Computed values

1. clean (10-10) surface of AlN, surface Al atom (bonded to H and 3 N; 0.1 Å below the adsorbate-free surface's top heavy atom) beside intact adsorbed SiH2I2, 1.08 nm⁻² coverage: r2SCAN+rVV10 (remark: at best metastable, as a reacted form is lower) Al-H bond distance 1.69 Å, d_min(Al–N) 1.82 Å, maximum Al–N bond length 1.96 Å